Computed values

When a nanosheet of NiNb2S4Se2 (C2/m, no. 12) (1 layer) is calculated with r2SCAN+D3(BJ), the work function is 5.47 eV.

When the Sb_Pt defect in a sheet of PtSe4 (1 in 4) is calculated with DFT (r2SCAN), the work function is 5.01 eV.

When the (001) Ti6CO2 surface (Pnnm, no. 58) (17.8 Å film) is calculated with DFT (PBEsol), the work function is 3.19 eV.

We ran DFT (PBEsol) on the (110) Mn4FeAl5 surface (P4/mmm, no. 123) (7.9 Å film) and found that its work function is 4.71 eV.